Calculated properties

InW3O9 (space group P6mm); r2SCAN+U; nearest neighbours (W–O): 1.89 Å; nearest neighbours (In–O): 2.84 Å
ScAl2B28 (space group P1); DFT (r2SCAN); elastic constant (C11): 421 GPa; elastic constant (C12): 63.8 GPa; elastic constant (C13): 69.1 GPa; elastic constant (C22): 455 GPa; elastic constant (C23): 80.7 GPa; elastic constant (C33): 453 GPa